First-principles data

formula  space group  system  method  calculated band gap [eV]
Cd5S4Se  No. 160  at a pressure of 2 GPa  LAK  1.58
MgCd3S4  No. 160  -  HSE06  2.44
Cu3TaS3Te  No. 160  shear strain of +1.12% between the [0001] and [1-100] directions  DD-RSH-CAM  2.92
In4P3Sb  No. 25  -  HSE06  0.57
LiSrTlCl6  No. 149  -  HISS  3.70
Ga2GeS  R-3m  on the lattice of Sc2GeS  HSE06  0.00
InAl3Sb4  No. 25  +0.8% [100] uniaxial strain  PBEsol  0.86
CsI2  No. 12  -  evGW0@r2SCAN  3.48